cyclooctasulfur monoxide (S8O) [Pca21], point defect V_S^{×}, 4a position, fractional coordinates 0.03, 0.53, 0.49, sulfur-rich environment
functional: r2SCAN+rVV10
energy of formation: 0.2 eV

ZnC6H2O4N2·2H2O [P-1], point defect V_C, Wyckoff site 2i, x = 0.09, y = 0.88, z = 0.38
functional: r2SCAN+rVV10 with HSE06 band edges
number of unpaired spins in charge state +1: 1
number of unpaired spins in charge state 0: 0.00

Ag4HgGe2S7 [Cc], point defect F_S, site 4a: 0.39 0.19 0.61
functional: r2SCAN with HSE06 band edges
transition level ε(+1/-1) measured from the VBM: 1.46 eV
transition level ε(+1/-1) measured down from the CBM: 0.17 eV

sodium orthothioborate (Na3BS3) [C2/c], (10-1) surface plane, outermost layer Na, subsurface S, from the bulk band edges
functional: HSE06
ionization energy: 5.4 eV

Ba6Te2Se3S [C2/m], (11-2) surface plane, outermost layer Ba6Te2Se3S, subsurface Ba6Te2Se3S
functional: r2SCAN+rVV10
outward displacement of the outermost Te atoms relative to the slab centre: 0.17 Å
outward displacement of the outermost S atoms relative to the slab centre: -0.25 Å

RhVO4 [Cmcm], (110) surface, ending in V over O, from the bulk band edges
functional: r2SCAN
electron affinity: 6.9 eV

CaLaPdZn [Amm2], (001) surface plane, outermost layer Ca, subsurface Zn
functional: r2SCAN
work function: 2.9 eV

TbBi2O4Br [P4/mmm], Tb on Bi's site, in the growth that favours it most
functional: r2SCAN with HSE06 band edges
remark: further charges may be stable
E_f(q = 0, E_F = E_VBM): 0.15 eV